Calculated properties

Ga2SbAs (space group Imm2) was studied in MACE-MPA-0 (machine-learned potential) (remark: doubtful: a label or description may not fit the structure that was computed), where its energy relative to the Cmmm ordering equals 19.04 meV atom⁻¹.

Ta3Nb3W4Mo4 (space group Amm2, orthorhombic) (Amm2-type order, 33% pairs of dissimilar atoms) was studied in SOGGA (remark: doubtful: it includes the strain energy of another functional's geometry), where its energy relative to the Cmmm ordering equals -0.553 meV atom⁻¹.